{"compound": "MgO", "space_group": "Fm-3m", "system": "B on Mg's site next to F on O's site, charge +1, spin 1/2, about Cs symmetry, nucleus: Mg with 6 O at 2.04 to 2.11 Å and 1 B at 2.54 Å, 2.54 Å from the atom with the most spin, mean of 2 alike", "method": "DD-PBE0 on HSE06 geometries", "²⁵Mg quadrupolar coupling constant C_Q [MHz]": -1.38, "∫(ρ↑ − ρ↓) dV over the atom's Voronoi cell [electrons]": 0.005}